Computed values

According to r²SCAN, Y4Mg4ON2Se5BrF(20-3) surface [P-1] (remark: on (20−3), next to N and Y) has a H2 dissociation barrier starting from the gas-phase molecule at the r2SCAN level of 0.11 eV, a r2SCAN E_act for H2_ads dissociation of 0.24 eV, a H2 dissociation TS energy (r2SCAN) of 0.11 eV and a r2SCAN dissociative adsorption energy of H2 (adjacent fragments) of -0.97 eV.
According to r²SCAN+rVV10, Na3LiBa4Te4F4(201) surface [P-42m] has a surface energy γ of 0.66 J/m².
According to a fit to the RPA's screening (on r²SCAN's bands), RbBaZrNbO6 [P42/mmc] has an inverse range of the dielectric screening of 1.40 Å⁻¹.
At the r²SCAN+rVV10 level, SrCaMgGeSiO7 [P21] shows a density of 3.72 g/cm^3, an energy above the lowest-energy combination of other phases of 29 meV per atom and an atomization energy per atom of 5.86 eV atom⁻¹.
According to r²SCAN+rVV10, BeCHF2(0001) surface [P-3m1] has a surface energy γ of 0.07 J/m².
At the r²SCAN level, TlY2Pa3O12(01-11) surface [P-3m1] shows a surface energy γ of 1.07 J/m².
According to HSE, Sc2(CN2)3 [R-3c] has a volume per atom of 13.6 Å³ per atom.
According to r²SCAN, SrIrTlH6 [F-43m] has a compression modulus of 38 GPa.
According to r²SCAN, TiMnIrAl [I-4m2] has a compression modulus of 164 GPa.
At the r²SCAN level, Ni2CuAl(112) surface [I4/mmm] (no spin) shows a surface energy γ of 1.97 J/m².
According to derived from r²SCAN, and from the RPA on the lowest face (on RPBE's orbitals, with r²SCAN's relaxation), full-Heusler Fe2TiSi has a Griffith critical stress intensity factor from the random-phase approximation of 1.56 MPa √m.
At the r²SCAN+rVV10 level, ScGeTe3 [P21/m] shows a magnetic moment of 0.00 μ_B/atom.
At the r²SCAN+U+rVV10 level, MoSiO5 [P2/c] shows a density of 4.09 g/cm^3 and an energy above the lowest-energy combination of other phases of 64 meV per atom.
According to r²SCAN+rVV10, Li2Ca2SbAs [Pmc21] has a formation enthalpy of -1.16 eV atom⁻¹.
According to r²SCAN0, Ba16AgHf3O24 [P-1] has a volume per atom of 18.0 Å³ per atom.
At the r²SCAN+U level, Ti2V2O7 [C2/m] shows a magnetic moment of 0.00 μ_B/atom.
At the r²SCAN level, SiTe2 [I-42d] shows a volume per atom of 68.9 Å³ per atom.
At the HSE level, LiLa2AsO6 [R-3] shows a formation enthalpy of -2.70 eV atom⁻¹.
At the r²SCAN level, Li2Mg2O3 [R-3m] shows a calculated VBM–CBM gap of 5.76 eV.
At the r²SCAN level, BaLaAlTiO6 [Pmmm] shows a density of 6.27 g/cm^3, an energy above the lowest-energy combination of other phases of 42 meV per atom and an atomization energy per atom of 6.60 eV atom⁻¹.
At the r²SCAN level, Mg2As2O7 [C2/c] shows a density of 3.96 g/cm^3 and an atomization energy per atom of 4.69 eV atom⁻¹. Measurements on Mg2As2O7 (thortveitite type, C2/m) find a density of 4.004 g/cm³ (X-ray density).
At the r²SCAN+rVV10 level, KBa7Bi2SbTe3 [P1] shows a formation enthalpy of -1.55 eV atom⁻¹.
At the r²SCAN+U level, VO2 [P-1] shows a G of 61 GPa and a tensile modulus of 163 GPa.
At the r²SCAN level, the (0001) surface of 1T-HfTe2 [P-3m1] (slab: large) shows a r²SCAN adsorption energy of H of 1.11 eV, a r2SCAN-calculated adsorption energy E_ads for OOH of 4.80 eV and a r2SCAN adsorption energy of H relative to that of OOH of -3.69 eV.
At the r²SCAN+rVV10 level, NiTe3 [P-3m1] shows a volume per atom of 24.6 Å³ per atom.
At the r²SCAN level, ZrCrSi [P4/nmm] shows a G of 87 GPa and a tensile modulus of 214 GPa.
At the r²SCAN+rVV10 level, Ge4SbTe3 [R-3m] shows a magnetic moment of 0.00 μ_B/atom.
At the r²SCAN+rVV10 level, Mg4ZnSe5 [I-4] shows a formation enthalpy of -1.32 eV atom⁻¹.
At the HSE06 with spin-orbit coupling where it matters, averaged at 300 K, over all directions level, AgCuMgSiTe4 [Pc] (carriers: holes) shows an avg. mh* at the HSE06 level of 0.53 m_e.
At the r²SCAN0 level, K2Mo3O10 [C2/c] shows a formation enthalpy of -2.13 eV atom⁻¹.
At the r²SCAN level, CsTi24Ta6Ga9C18O6 [P-62m] shows a formation enthalpy of -1.21 eV atom⁻¹.
At the r²SCAN level, β-Ta2N(11-21) surface (slab: large) shows a r²SCAN adsorption energy of H of -1.30 eV, a r²SCAN adsorption energy of N of -2.94 eV and a r2SCAN-calculated ΔΔE_ads(H − N) of 1.64 eV.